DFT results

With r2SCAN on r2SCAN+rVV10 geometries, we obtain for a free-standing (100) slab of polar orthorhombic (Pca21) ZrO2 with 6 cation layers (bulk P along [001], H2O surface density of 3 per 26 Å² on each of the two faces) (remark: not checked against measurements; some molecules are loosely bound and turn easily; sensitive to the arrangement of H) a magnitude of the difference between its faces' vacuum levels of 0.04 eV.
Calculations on a free-standing (100) slab of nonpolar orthorhombic (Pbcn) HfO2 with 6 cation layers (orientation given for a 4.9 × 5.7 × 5.2 Å bulk cell, each surface carrying 2 adsorbed H2O per 30 Å²) with r2SCAN on r2SCAN+rVV10 geometries (remark: not checked against measurements; sensitive to the arrangement of H) yield a magnitude of the difference between its faces' vacuum levels of 0.00 eV.